First-principles data

According to r2SCAN molecular dynamics, the recoil ejection of Zn from the surface of hydroxylated wurtzite ZnO(0001), with 5.6 bridging OH per nm² (kick along the outward normal to the Zn atom, which has 4 Zn-O bonds to the surface and lies 2.37 Å below the highest atom, 1.08 nm² cell at 0 K, one trajectory after a recoil of 12.24 eV) has a polar emission angle of Zn(OH) on clearing the surface of 11 °, an in-plane translational energy of Zn(OH) on leaving the surface of 0.09 eV, an internal kinetic energy E_kin,int of Zn(OH) on clearing the surface of 0.55 eV, a substrate kinetic energy as Zn(OH) escapes from the surface of 1.48 eV and a largest displacement of any substrate atom when the Zn(OH) fragment breaks free of the surface of 1.85 Å.